Calculated properties

* Cd₃HgMgTe₅ [Cm, #8], (010)-oriented surface, d_slab = 9.2 Å: r2SCAN ionization potential 5.6 eV
* CaLa₄Te₅ [I4/m, #87], neutral native tellurium interstitial (Teᵢ), relative to the pure elements, supercell of 30 atoms: PET-OMat-S (machine-learned potential) ΔEf 1.7 eV
* AlAs₃In₅P₃ [P1, #1], neutral native phosphorus interstitial (Pᵢ), 24 atoms/cell: HSE06 (remark: doubtful: a missing or small moment may come from starting with too little spin, or none) calculated width of the largest electronic gap close to EF 0.261 eV, calculated gap between the highest occupied and lowest unoccupied levels 0.000 eV, net spin magnetisation per cell 0.000 μB, max. atomic spin moment ms 0.000 μB
* CdMg₂Se₃ [Cc, #9], (010)-oriented surface, d_slab = 19.0 Å: N12-SX ionization potential 6.6 eV
* chalcopyrite silver aluminum telluride: optB88-vdW calculated width of the largest electronic gap close to EF 1.268 eV, calculated gap between the highest occupied and lowest unoccupied levels 1.268 eV; vs measured: band gap = 2.27 eV
* As₂MgSn₂, (11-20) surface slab, ~8 Å thick, indexed on the ordered crystal's axes, outermost Sn replaced by Zn: PBEsol average nearest-neighbor distance ⟨dNN⟩ 2.537 angstrom, thickness between the outermost atoms 6.405 angstrom, nearest-neighbor distance between a substituted site and the rest of the film 2.429 angstrom
* Sc₂SeSi [Cmcm, #63], (110)-oriented surface, d_slab = 7.6 Å: SevenNet-0 (machine-learned potential) surface energy 1.1 J/m^2
* C₂GeSi₂Sn [P6₃mc, #186], neutral tin-on-germanium antisite (Sn_Ge), 36 atoms/cell: HISS average DOS within approximately ±0.4 eV of the Fermi level 0.091 states/eV per atom
* Bi₄Sb₂Se₃Te₆ [P3m1, #156]: vdW-DF-cx calculated width of the largest electronic gap close to EF 0.308 eV, calculated gap between the highest occupied and lowest unoccupied levels 0.308 eV
* Li2SiS3 [Cmc21]: PBEsol volume per atom 19 Å^3/atom
* A15 Mo₃Pt, bismuth-for-platinum substitution (Bi_Pt), substitution level 1/8: r2SCAN+SOC average DOS within approximately ±0.4 eV of the Fermi level 0.903 states/eV per atom
* Ac₂MgNiO₆ [Fm-3m, #225], sulfur-for-oxygen substitution (S_O), substitution level 1/24: HSE06 calculated width of the largest electronic gap close to EF 1.796 eV, calculated gap between the highest occupied and lowest unoccupied levels 1.796 eV
* InMgPdTi [P4mm, #99], cadmium-for-indium substitution (Cd_In), substitution level 1/8: r2SCAN substitution energy 0.2 eV
* magnesium boron nitride [P6₃/m, #176], (0001)-oriented surface, d_slab = 6.7 Å: r2SCAN+D4 E_vac − E_CBM 2.6 eV
* N₂OSnTi₄ [P-6m2, #187], neutral titanium vacancy (V_Ti) (3-fold site), relative to the pure elements, supercell of 32 atoms: r2SCAN+SOC (remark: doubtful: it includes the strain energy of another functional's geometry) ΔEf 1.9 eV
* lithium antimonate [R-3c, #167], (11-20)-oriented surface, d_slab = 10.4 Å: r2SCAN E_vac − E_CBM 6.0 eV
* AsHf₆MnP [P-6, #174]: PBEsol formation energy per atom -0.7 eV atom⁻¹
* Cd₃PbS₄ [Cm, #8]: N12 conduction-band effective mass 0.48 mₑ
* YIrPtSi2 [P4/nmm]: r2SCAN+D3(BJ)-ATM (remark: doubtful: it includes the strain energy of another functional's geometry) formation energy per atom -1.2 eV atom⁻¹
* HfNbSi₆Ti [Cm, #8], neutral silicon vacancy (V_Si) (next to 4 Hf, 1 Nb and 4 Si), relative to the pure elements, supercell of 36 atoms: SevenNet-0 (machine-learned potential) ΔEf 1.2 eV
* PtSSe₃V [Cm, #8]: HSE12s max. atomic spin moment ms 1.391 μB
* Rh₃V [Pm-3m, #221], (311)-oriented surface, d_slab = 5.7 Å: r2SCAN+D3(BJ) electron work function 4.4 eV
* Ge₄Ir [P3₁21, #152], sodium-for-germanium substitution (Na_Ge) (site 2 of 3), substitution level 1/24: PBEsol substitution energy 1.4 eV
* In₂Ni₈P [P4/mmm, #123], oxygen-for-phosphorus substitution (O_P), substitution level 1/4: PBEsol average DOS within approximately ±0.4 eV of the Fermi level 0.918 states/eV per atom
* Ag₇Au₃Zn [P3, #143], neutral zinc-on-silver antisite (Zn_Ag) (next to 9 Ag and 3 Au), 33 atoms/cell: PBEsol (remark: doubtful) average DOS within approximately ±0.4 eV of the Fermi level 0.260 states/eV per atom
* Mo₄SSe₆Te [Pm, #6], neutral molybdenum vacancy (V_Mo) (site 4 of 4), 24 atoms/cell: PBEsol+DMFT max. long-lived d moment (PM state) 0.137 μB, largest instantaneous d-electron local moment 1.778 μB
* tetragonal silver indium selenide, iridium-for-indium substitution (Ir_In), substitution level 1/10: B1WC (remark: doubtful: the run may have ended in a false, metastable or unconverged electronic or spin state) calculated width of the largest electronic gap close to EF 0.720 eV; vs measured: undoped AgInSe2 (I-42d): band gap = 1.2 eV
* layered lithium niobite, nickel-for-lithium substitution (Ni_Li), substitution level 1/8: SCAN+rVV10 net spin magnetisation per cell 1 μB, max. atomic spin moment ms 1.187 μB
* Te₄Ti [P4/mcc, #124], (110)-oriented surface, d_slab = 13.7 Å: PBEsol surface energy 0.3 J/m^2
* Hf2ZnN [R-3m], (11-20) surface, 6.4 Å film: PBEsol surface energy 2.2 J/m^2
* Zr4NS [I41md]: PBEsol min. optical phonon freq. at Γ (imag. as negative) -38.63 cm⁻¹
* La₂MgY [I-4m2, #119], (100)-oriented surface, d_slab = 12.3 Å: PBEsol electron work function 3.0 eV